{"formula": "Y2Sc2BiP", "sg": "I4mm, #107", "xc": "r²SCAN", "states at the Fermi level [per eV per atom]": 0.58}
{"formula": "Mg2Ni2In3", "sg": "C2/m, #12", "xc": "r²SCAN", "states at the Fermi level [per eV per atom]": 0.30}
{"formula": "SrMnFeP2", "sg": "I-4m2, #119", "xc": "r²SCAN", "states at the Fermi level [per eV per atom]": 0.29}
{"formula": "Zr2Cu2Ga3", "sg": "Cmcm, #63", "xc": "r²SCAN", "states at the Fermi level [per eV per atom]": 0.25}
{"formula": "RhPd2Ga3", "sg": "P4/mmm, #123", "xc": "r²SCAN", "states at the Fermi level [per eV per atom]": 0.34}
{"formula": "PtInTe4", "sg": "C2/m, #12", "xc": "r2SCAN+rVV10", "states at the Fermi level [per eV per atom]": 0.38}
{"formula": "Ti2MoAl3", "sg": "Cmmm, #65", "xc": "r²SCAN", "states at the Fermi level [per eV per atom]": 0.57}
{"formula": "T2-Nb5SiB2", "xc": "r²SCAN", "states at the Fermi level [per eV per atom]": 0.37}
{"formula": "Pd9In2Sb", "sg": "P4/mmm", "xc": "r²SCAN", "states at the Fermi level [per eV per atom]": 0.53}
{"formula": "V3InC", "sg": "Cmcm", "xc": "r²SCAN", "states at the Fermi level [per eV per atom]": 0.34}
{"formula": "CaMg3Pd", "sg": "Pnma, #62", "xc": "r²SCAN", "states at the Fermi level [per eV per atom]": 0.48}
{"formula": "MgHf2Pt3", "sg": "Imma, #74", "xc": "r²SCAN", "states at the Fermi level [per eV per atom]": 0.53}